First-principles data

crystal, symmetry, system, functional, result
lanthanum bismuth telluride La2BiTe, #141, -, HISS, electronic density of states near the Fermi level (within about 0.2 eV) 0.383 states/eV per atom
magnesium chromium manganese sulfide Mg2CrMn3S8, #166, "neutral Mn vacancy, simulation box of 28 atoms", DFT (r2SCAN), electronic density of states near the Fermi level (within about 0.4 eV) 0.311 states/eV per atom; spin polarisation in the vicinity of the Fermi level 76.95 %; total magnetic moment per cell 23 μ_B; highest spin magnetic moment among all atomic sites 3.638 μ_B
SrOsO3, C2/m, -, r²SCAN+rVV10, formation energy per atom -2.00 eV atom⁻¹
Zr-Ta-Nb compound ZrTa3Nb4, #123, -, DFT (r2SCAN), lattice parameter a 4.709 Å; cell parameter along the c axis 6.693 Å